Calculated properties

t-HfO2, under biaxial strain of -3% in the (001) plane / DFT (PBE) / strain-induced change in total energy: 38.68 meV/atom / average in-plane normal stress (+ tensile, − compressive): -18.77 GPa
corundum-type In2O3, uniaxially strained by +3% along [0001], zero transverse strain / PET-OMat-S (machine-learned potential) / strain-induced change in total energy: 7.014 meV/atom / uniaxial tensile stress (negative in compression): 5.577 GPa
ordered In0.75Ga0.25Se0.75S0.25, two-dimensional structure, strained -0.75% along both in-plane axes / DFT (PBEsol) / strain-induced change in total energy: 0.987 meV/atom / average in-plane stress σ_2D (+ tensile, − compressive): -0.595 N/m
YTaO4 (yttrium tantalum oxide) [P2_1, No. 4], under biaxial strain of +2% in the (001) plane / PET-OMat-S+D3(BJ) (machine-learned potential) / strain-induced change in total energy: 10.23 meV/atom / average in-plane normal stress (+ tensile, − compressive): 6.730 GPa
Y4Bi3Sb (yttrium bismuth antimonide) [Pm-3m, No. 221], sheared by +3% between the [110] and [001] axes / DFT (r2SCAN) (remark: doubtful) / strain-induced change in total energy: 1.453 meV/atom
In6SbAs2P3 [P31m, No. 157], under biaxial strain of +2% in the (0001) plane / PET-MAD-S 1.6 (machine-learned potential) / strain-induced change in total energy: 8.035 meV/atom / average in-plane normal stress (+ tensile, − compressive): 2.232 GPa
Sn2GeSi [Pmm2], +1% biaxial strain in the (001) plane / GFN1-xTB (tight binding) / strain-induced change in total energy: 1.253 meV/atom / average in-plane normal stress (+ tensile, − compressive): 0.737 GPa
Li2CaGeO4 [I-42m, No. 121], under biaxial strain of -0.5% in the (001) plane / PW91 / strain-induced change in total energy: 0.238 meV/atom / average in-plane normal stress (+ tensile, − compressive): -0.685 GPa
2H-SiC, +1.2% axial strain in the [1-100] direction / GFN1-xTB (tight binding) / strain-induced change in total energy: 1.771 meV/atom / uniaxial tensile stress (negative in compression): 4.178 GPa
HgIn2As2Br2 [C2, No. 5], sheared by +2.25% between the [001] and [010] axes / MACE-MPA-0 (machine-learned potential) (remark: doubtful: it relaxed to a cell whose proportions differ from the given one's by over 8%) / strain-induced change in total energy: 0.327 meV/atom / shear component of the stress tensor: 0.135 GPa
ZrO2 [P42/nmc], -1% uniaxial strain along [100] / PET-OMAD-S (machine-learned potential) / strain-induced change in total energy: 0.872 meV/atom / uniaxial tensile stress (negative in compression): -2.493 GPa
BaPbS2 (barium lead sulfide) [R-3m, No. 166], -1% axial strain in the [11-20] direction / PET-OMAD-S (machine-learned potential) / strain-induced change in total energy: 0.456 meV/atom / uniaxial tensile stress (negative in compression): -0.499 GPa
SnSeN2S [I-4m2], +2% uniaxial strain along [110] / PET-MAD-S 1.6 (machine-learned potential) / strain-induced change in total energy: 2.299 meV/atom / uniaxial tensile stress (negative in compression): 2.565 GPa
Rb4GeS4 [P-43m, No. 215], -4.5% equibiaxial strain in (001), other strain components zero / SevenNet-0 (machine-learned potential) / strain-induced change in total energy: 13.64 meV/atom / average in-plane normal stress (+ tensile, − compressive): -1.676 GPa
SrPbTiSnO6 [R3m, No. 160], +0.75% axial strain in the [0001] direction / DFT (PBE) / strain-induced change in total energy: 0.359 meV/atom / uniaxial tensile stress (negative in compression): 1.401 GPa
LaTi3Si4 (lanthanum titanium silicide) [Pm, No. 6], -3.6% equibiaxial strain in (010), other strain components zero / MACE-MPA-0 (machine-learned potential) / strain-induced change in total energy: 39.34 meV/atom / average in-plane normal stress (+ tensile, − compressive): -11.00 GPa
ordered Ga0.5Al0.5P [P-4m2, No. 115], -1.5% axial strain in the [100] direction / GFN1-xTB (tight binding) / strain-induced change in total energy: 1.626 meV/atom / uniaxial tensile stress (negative in compression): -1.601 GPa
TiNi3GeSi3 [Pm, No. 6], +4.5% equibiaxial strain in (001), other strain components zero / PET-OMat-S (machine-learned potential) (remark: doubtful: it relaxed to a cell whose proportions differ from the given one's by over 8%) / strain-induced change in total energy: 44.35 meV/atom / average in-plane normal stress (+ tensile, − compressive): 10.36 GPa
HfWO5 (hafnium tungsten oxide) [Pm, No. 6], under biaxial strain of -3% in the (100) plane / DFT (PBEsol) (remark: doubtful) / strain-induced change in total energy: 18.71 meV/atom
K5AgSe3 [P-62m], +1.5% biaxial strain in the (0001) plane / DFT (PBEsol) / strain-induced change in total energy: 2.353 meV/atom / average in-plane normal stress (+ tensile, − compressive): 0.706 GPa
InGaO3 [R-3], +2% biaxial strain in the (0001) plane / DFT (PBE) / strain-induced change in total energy: 9.897 meV/atom / average in-plane normal stress (+ tensile, − compressive): 6.688 GPa
Hf3NbO8 (hafnium niobium oxide) [Pm-3m, No. 221], under biaxial strain of +3% in the (001) plane / PET-OMat-S (machine-learned potential) / strain-induced change in total energy: 33.21 meV/atom / average in-plane normal stress (+ tensile, − compressive): 16.02 GPa
rock salt LaS [Fm-3m, No. 225], under biaxial strain of +2% in the (001) plane / PET-OMat-S (machine-learned potential) / strain-induced change in total energy: 11.98 meV/atom / average in-plane normal stress (+ tensile, − compressive): 3.596 GPa
low quartz (SiO2), under biaxial strain of -1% in the (0001) plane / non-SCC DFTB (tight binding) / strain-induced change in total energy: 0.606 meV/atom / average in-plane normal stress (+ tensile, − compressive): -0.789 GPa
ordered Cd0.5Hg0.5I2 [P-4m2, No. 115], under biaxial strain of -2.25% in the (001) plane / PBE+D3 / strain-induced change in total energy: 3.028 meV/atom / average in-plane normal stress (+ tensile, − compressive): -0.552 GPa
InTe (indium telluride), two-dimensional structure, strained -1% along both in-plane axes / PET-OMat-S (machine-learned potential) / strain-induced change in total energy: 1.403 meV/atom / average in-plane stress σ_2D (+ tensile, − compressive): -0.546 N/m
Sb4S3SeTe2, sheet, -1.2% uniaxial strain in its plane, at right angles to a shortest lattice vector / PET-MAD-S 1.6+D3(BJ) (machine-learned potential) / strain-induced change in total energy: 0.448 meV/atom / in-plane uniaxial stress (+ tensile, − compressive): -0.379 N/m
InGaTe2 [I4/mcm], +3.6% biaxial strain in the (001) plane / DFT (PBEsol) / strain-induced change in total energy: 10.89 meV/atom / average in-plane normal stress (+ tensile, − compressive): 1.626 GPa
ordered Sc0.5In0.5N [P4/mmm, No. 123], +1% axial strain in the [110] direction / DFT (PBEsol) / strain-induced change in total energy: 0.902 meV/atom / uniaxial tensile stress (negative in compression): 2.543 GPa
InSbSeTe2 [R3m, No. 160], -4.5% equibiaxial strain in (0001), other strain components zero / PBE+D3(BJ) / strain-induced change in total energy: 41.75 meV/atom / average in-plane normal stress (+ tensile, − compressive): -5.554 GPa
Ti3SnO8 (titanium tin oxide) [C2/m, No. 12], under biaxial strain of -1.2% in the (001) plane / PET-OMat-S (machine-learned potential) / strain-induced change in total energy: 3.080 meV/atom / average in-plane normal stress (+ tensile, − compressive): -3.720 GPa